DFT results

crystal & symmetry & system & functional & remark & E_vac − E_CBM [eV] \\
\hline
Pb3S2Br2 & - & (001)-cut slab, ~8 Å thick, indexed on the ordered crystal's axes & WC & - & 3.6 \\
orthorhombic Sn7CdO8 & Pmm2, No. 25 & 2D slab, 2L & HSE06 hybrid DFT & doubtful & 4.3 \\
AgAlTe2 & - & (010) film, about 9 Å thick ({110} on the underlying cubic axes), with Se for the outermost Te & r2SCAN meta-GGA & - & 4.1 \\
V2Pd3S8 & - & substitutional P on the S site (3-fold site) in a sheet, dopant: P, 3.12% & DFT (PBEsol) & doubtful & 5.6 \\